When CuSb2Se4 [P3m1, No. 156] is calculated with GGA-PBE, the volume is 26.6 Å³/atom. We ran RPBE on the (021) surface of ZrSi2 [Cmcm] and found that its adsorption energy of H by RPBE is -0.45 eV, its adsorption energy of N by RPBE is -0.74 eV and its adsorption energy of H less that of N by RPBE is 0.30 eV.